gas-phase dissociative ionization e⁻ + Si2Me6 → SiMe2(SiMe3)⁺ + CH3 + 2 e⁻ / ωB97M-V//ωB97X-D3(BJ) (remark: not checked against measurements) / thermochemical threshold energy at 0 K 9.74 eV
amorphous In-Zn mixed oxide with a molar In-to-Zn ratio of 1:2, Zn atom (neighbours O at 1.95, 1.99 and 2.18 Å; H at 1.55 Å; nearest metal Zn at 2.73 Å; 1.55 Å from the defect) at interstitial H (charge -1; as H on metal; nearest metals Zn at 1.5 Å, In at 2.2 Å, Zn at 2.5 Å, In at 2.6 Å and Zn at 2.8 Å) / HSE06 ΔSCF on r²SCAN geometries (remark: not checked against measurements; a learned potential made the glass; usually not the lowest form at this charge; includes a lasting rearrangement of the glass; without the cell's charged background, about 0.2 eV higher per unit of positive charge) / core-level Zn 2p binding-energy shift (relative to its element's mean in the defect-free film) 0.24 eV
O-transfer channel of the gas-phase RuOF4 + CO reaction leading to RuF4 + CO2 / CCSD(T)//ωB97X-D3(BJ) (remark: the same calculation in ωB97M-V missed its lab check on transition metals' reaction enthalpies) / reaction enthalpy at 298 K -189.6 kJ/mol
gallium nitride, Cu_Ga, total spin moment of 1 μB in the -1 charge state and 0 μB in the -2 charge state / r2SCAN meta-GGA (remark: such values missed their lab check) / relaxation energy (charge -1, from the geometry of charge -2) 0.41 eV / Huang Rhys factor (charge -1, from the geometry of charge -2) 7.7 / effective phonon energy (charge -1, along the -1/-2 configuration coordinate) 44 meV / relaxation energy (charge -2, from the geometry of charge -1) 0.39 eV / Huang Rhys factor (charge -2, from the geometry of charge -1) 7.4 / effective phonon energy (charge -2, along the -1/-2 configuration coordinate) 41 meV
bixbyite dysprosium oxide, Zr_Dy, site 8a, first coordination shell 6 × O, average site–O distance 2.28 Å / DD-RSH-CAM (remark: a lower state may be missing; this method missed its lab check on levels) / emission width at 300 K (hole capture at charge 0) 0.70 eV
an extra Mo atom in hydrogenated amorphous carbon (a-C:H) with 36% H, Fermi level at mid-gap / PBEsol on r²SCAN geometries (remark: not checked against measurements; the glass is a bond-switching model; no lower charge was tried; an electronic state is unsure) / most stable charge state 0.00 e
vacancy-compensated Gd-doped Pca2₁ HfO2, Gd on 12.5% of cation sites and vacancies on 3.12% of O sites, (001) film, εxx = εyy = 0%, single SQS cell (Hf28Gd4O62) / DFT (PBEsol) (remark: not checked against measurements) / lattice constant a 5.250 Å / lattice constant b 5.063 Å / lattice constant c 5.115 Å
aluminum [Fm-3m, no. 225], cleavage fracture along a (111) sheet of H_i defects, 3.63 H atoms/nm² (1 per 4 primitive surface cells), charge-neutral supercell, cleaved between atomic layers 2.30 Å apart / RPBE on rescaled r²SCAN geometries (remark: not checked against measurements) / change in the rigid work of separation per H atom (from the pure crystal's) -0.48 eV / peak traction (in rigid separation, estimated at r2SCAN's peak opening) 9.19 GPa / relative change in the peak traction (from the pure crystal's, estimated at r2SCAN's peak opening) -15.0 %
amorphous In-Ga-Zn oxide (In:Ga:Zn = 3:1:2), In atom (bonded to 6 O at 2.06 to 2.39 Å), defect-free, quenched sample 7 / LAK on r²SCAN geometries (remark: such values missed their lab check, which had only other elements; a learned potential made the glass) / quadrupole coupling C_Q of ¹¹⁵In -259 MHz
Ir(acac) + NH3 → IrH(acac)(NH2) (oxidative addition, gas phase), acac: acetylacetonate / ωB97X-D3(BJ) / N-H distance (broken bond, in the product) 2.38 Å / N-H Mayer bond order (broken bond, in the product) 0.02 / Ir-N distance (new bond in the product) 1.88 Å / Ir-N Mayer bond order (new bond in the product) 1.26 / Ir-H distance (new bond in the product) 1.55 Å / Ir-H Mayer bond order (new bond in the product) 0.98
bare Ru(0001), reaction Ru(tmm)(CO)3 → Ru(tmm)(CO)2* + CO* (Ru(tmm)(CO)3 = tricarbonyl(trimethylenemethane)ruthenium) at a full inhibitor layer of bis(dimethylamino)dimethylsilane (bound by SiMe2(NMe2)2 → SiC6H17N2* + ½ H2; 1.9 per nm²), less one molecule per cell,, 1.57 nm² cell / r²SCAN+rVV10 (remark: not checked against measurements; from a constrained structure, not a true saddle) / transition-state energy (relative to the separated reactants) -3.30 eV / activation barrier (from the adsorbed state) 0.08 eV / shift of the transition-state energy by the inhibitor (inhibited less uninhibited surface, each at its best site) 0.64 eV
wurtzite Al0.67Sc0.33N containing 12.5 at.% gadolinium relative to total cations, zero pressure, one Al26Sc16Gd6N48 SQS / HSE06 hybrid DFT (remark: the same calculation in r2SCAN+rVV10 missed its lab check) / electromechanical coupling kt² 21.6 %
a shorted capacitor of tetragonal (P4mm) PbTiO3 (001) between Pd(001) electrodes, 16 cation planes thick, ending in TiO2 below and PbO above, fcc Pd strained to fit the film, abrupt single-domain model, polarized away from the top interface / r²SCAN+rVV10 (remark: not checked against measurements; carriers spilled into the film in r2SCAN+rVV10, so barriers and fields reflect a pinned band edge, not the interface) / out-of-plane zero-field polarization of the structure in the film's middle 50.7 μC/cm² / electric displacement field in the film's middle 47.9 μC/cm²
amorphous HfO2 surface at a coverage of 6.7 OH per nm², C atom (bonded to 3 H and C) of intact adsorbed SiMe3(OEt), coverage 0.84 × 10¹⁴ cm⁻² / HSE06 ΔSCF on r²SCAN+rVV10 geometries (remark: not checked against measurements; one small patch, and a learned potential made the glass) / core-level C 1s binding-energy shift (relative to C bonded to 3 H and C in gaseous SiMe3(OEt)) -0.74 eV
gas-phase dissociative electron attachment e⁻ + RhCp(CO) → Rh(CO)⁻ + Cp / PBE0-D3(BJ)//ωB97X-D3(BJ) (remark: not checked against measurements; a ground state's spin is unsure) / thermochemical threshold energy at 0 K 1.73 eV
amorphous In-Ga oxide (In:Ga = 3:1), O atom (bonded to 3 In and 1 Ga at 1.92 to 2.42 Å) (the higher in coupling of 2 such), defect-free, quenched sample 3 / LAK on r²SCAN geometries (remark: such values missed their lab check; a learned potential made the glass) / quadrupole coupling C_Q of ¹⁷O 4.53 MHz
atomic bromine overlayer on the Mo/Si-terminated tetragonal MoSi2(110) surface, supercell area of 1.25 nm² / harmonic free energies on r²SCAN+rVV10//rev-vdW-DF2 (remark: not checked against measurements; rough, and ignores reactions; a lower bound, as no denser layer was counted) / equilibrium coverage (200 °C, under 10 Pa of Br2) 8.8 per nm² / equilibrium coverage (300 °C, under 10 Pa of Br2) 8.8 per nm² / equilibrium coverage (400 °C, under 10 Pa of Br2) 7.2 per nm²
H/Si(110) at a coverage of one H on every top-layer Si atom, etch step (*Si)(*SiH)2SiH + H2O(g) → (*Si)(*SiH)SiH(OH) + *SiH2 (H2O breaking the Si-Si chain bond), cell area 1.25 nm² / r²SCAN+rVV10 (remark: not checked against measurements) / adsorption energy before reaction (negative if bound) -0.14 eV / reaction energy (from the separated reactants to the product) 0.21 eV
gas-phase dissociative ionization e⁻ + Co(OMe)2 → Co(OMe)⁺ + OCH3 + 2 e⁻ / B2GP-PLYP-D3(BJ)//ωB97X-D3(BJ) (remark: not checked against measurements) / thermochemical threshold energy at 0 K 11.56 eV
(100)-oriented Si0.5Ge0.5 with every surface dimer passivated as Si–OH and Ge–H, on alternate sides of the dimer row, etch step (*Ge)(*GeH)(*Si)Si(OH) + H2O(g) + H2O(g) → (*GeH)(*Si)Si(OH)2 + *GeH + H2O(g) (H2O breaking the Si-Ge back bond, with a second H2O as the proton's relay), central Si, starting bonds to O/Si/Ge/Ge = 1.66/2.36/2.39/2.47 Å, dissociation of the 2.39 Å bond, 1.22 nm² per cell / r²SCAN+rVV10 (remark: this method missed its lab check on barriers; a higher saddle may lie on the way; a lower path may exist; one random arrangement of the alloy) / activation barrier (from the adsorbed state) 1.69 eV / transition-state energy (relative to the separated reactants) 0.33 eV / reverse barrier (from the adsorbed products) 1.37 eV
gaseous Zr(NEtMe)2⁻, doublet, anion of: bis(ethylmethylamido)zirconium / B2GP-PLYP-D3(BJ)//ωB97X-D3(BJ) (remark: spin-contaminated) / electronic energy of the quartet relative to the doublet 0.51 eV
amorphous oxide with a metal composition of In:Ga:Zn = 1:2:1, Ga atom (bonded to 4 O at 1.81 to 1.92 Å) (the highest in coupling of 3 such), defect-free, melt-quenched sample 2 / r²SCAN with semicore states (remark: such values missed their lab check; a learned potential made the glass) / quadrupole coupling C_Q of ⁷¹Ga 19.8 MHz
non-defect O atom near the interface of a-In2O3 with an a-HfO2 overlayer, 2.4 Å into the amorphous In2O3 from interface 1, total charge +1, reaction: O-H → H on another O, sought towards the channel's middle / r²SCAN + harmonic transition-state theory (remark: one path at one site in one model; only H's modes are counted; no tunnelling; not checked against measurements) / kinetic isotope effect on the forward rate, hydrogen over deuterium (at 125 °C) 3.8 / kinetic isotope effect on the forward rate, hydrogen over deuterium (at 400 °C) 2.3 / kinetic isotope effect on the reverse rate, hydrogen over deuterium (at 125 °C) 3.7 / kinetic isotope effect on the reverse rate, hydrogen over deuterium (at 400 °C) 2.3
amorphous In-Ga mixed oxide with a molar In-to-Ga ratio of 1:5, O atom (bonded to 1 In and 2 Ga; 3.50 Å from the defect) at interstitial H (charge -1; as H on metal; nearest metals Ga at 1.6 Å, Ga at 2.0 Å, Ga at 2.4 Å, In at 3.1 Å and Ga at 3.2 Å) / HSE06 on r²SCAN geometries (remark: such values missed their lab check; a learned potential made the glass; usually not the lowest form at this charge) / quadrupole coupling C_Q of ¹⁷O 6.20 MHz
amorphous silicon oxyfluoride (SiOF) whose F atomic fraction is 7% (represented by Si36F8O68), one triplet O2 molecule, in the ring of 9 Si and 9 O atoms forming one cell's bottleneck, centred 1.72 Å from the nearest atom of the undisturbed network, closest approach 2.45 Å (O to F) / transition-state theory on r²SCAN+rVV10 (remark: not checked against measurements; the glass is a bond-switching model; the search can miss sites where the gas takes an electron or reacts; uncertain by an order of magnitude or more; a real film may be far more permeable) / log10 of the permeability in mol/(m s Pa) (that cell's, dilute gas, 25 °C) -27.5 / log10 of the permeability in mol/(m s Pa) (that cell's, dilute gas, 200 °C) -22.9 / log10 of the permeability in mol/(m s Pa) (that cell's, dilute gas, 400 °C) -20.5 / log10 of the permeability in mol/(m s Pa) (that cell's, dilute gas, 900 °C) -17.9
unsupported monoclinic θ-Al2O3(-201) film (C2/m, 2 cation layers), indices based on a 11.8 × 2.9 × 5.6 Å unit cell, bare surfaces / r²SCAN on r²SCAN+rVV10 geometries (remark: not checked against measurements; the film left that phase as it relaxed, and what it became depends on the search) / excess energy per surface area (mean of both faces, relative to the crystal) 1.043 J/m² / energy relative to the bulk α (corundum, R-3c) phase 723.4 meV per cation / magnitude of the difference between its faces' vacuum levels 1.66 eV
HZO [Pc, no. 7], nearest-neighbor Al_Zr–H_i pair, polar orthorhombic phase, Hf and Zr in alternate (001) planes, charge 0, atom: O with 1 H at 0.98 Å, 1 Al at 1.96 Å, 1 Hf at 2.38 Å and 1 Zr at 2.45 Å, 1.0 Å from the defect / r²SCAN ΔSCF (remark: such values missed their lab check) / core-level O 1s binding-energy shift (relative to the same site in the perfect crystal) 1.84 eV / core-level O 1s binding-energy shift (relative to the mean over O's sites in the perfect crystal) 1.62 eV / initial-state part of the O 1s shift (relative to the same site in the perfect crystal) 1.07 eV / final-state (screening) part of the O 1s shift (relative to the same site in the perfect crystal) 0.77 eV
InGaZnO4 (amorphous), Ga atom (with a share of the trapped electrons; neighbours O at 1.84, 1.90 and 1.99 Å; nearest metal Zn at 2.51 Å; 1.69 Å from the defect) at an O vacancy (charge 0; the missing O was bonded to 1 In, 1 Ga and 2 Zn; nearest metals Ga at 1.7 Å, Zn at 1.8 Å, Zn at 2.3 Å, In at 2.4 Å and Zn at 3.2 Å) / r2SCAN meta-GGA (remark: not checked against measurements; a learned potential made the glass; with the core hole its sign may differ) / initial-state Ga 1s binding-energy shift (relative to its element's mean in the defect-free film) -0.28 eV / initial-state Ga 1s binding-energy shift (relative to the same atom without the defect) -0.17 eV
Mn-doped tetragonal (P42/nmc) ZrO2 with Mn on 6.25% of cation sites and compensating vacancies on 3.12% of O sites, zero pressure, one Zr30Mn2O62 SQS / r2SCAN meta-GGA (remark: the same calculation in r2SCAN+rVV10 missed its lab check) / energy relative to the polar Pca21 phase -3.9 meV per formula unit
copper (111) substrate carrying an adsorbed layer of atomic oxygen, supercell area of 0.9 nm² / r²SCAN+rVV10//rev-vdW-DF2 (remark: may be too high, as it was run without spin) / mean formation energy per adsorbate (1.1 per nm², against O2(g)) -1.99 eV / mean formation energy per adsorbate (4.4 per nm², against O2(g)) -1.98 eV
reaction Ni(acac)* → Ni* + acac* on Si-terminated NiSi2(111), acac: acetylacetonate / RPBE//rev-vdW-DF2 (remark: the barrier may be far too high, as the path may not begin at the reactant's lowest pose; an earlier saddle may be higher) / activation barrier from the adsorbed reactant 0.36 eV
molybdenum selenide (Mo3Se4) [R-3, no. 148], r2SCAN-optimized geometry / r²SCAN + SOC / mean Fermi velocity 1.35 ×10⁵ m/s